Simulation summary

According to RPBE, Al diffusion along the Σ11 (113)[1-10] symmetric tilt grain boundary in bcc Mo (remark: the same calculation in r2SCAN missed its lab check) has a relative stability of substitutional Al (energy above the lowest-energy Al state there) of 0.00 eV, an E(Al_Mo + V_Mo pair) − E(most stable Al state there) of 1.19 eV and an energy of the Al interstitial/interstitialcy relative to the lowest-energy Al configuration there of 0.92 eV. According to DFT (PBEsol), Al diffusion along the (10-13)[1-210] symmetric tilt grain boundary in hcp Ru (remark: the same calculation in r2SCAN missed its lab check) has a relative stability of substitutional Al (energy above the lowest-energy Al state there) of 0.00 eV and an E(Al_Ru + V_Ru pair) − E(most stable Al state there) of 2.02 eV.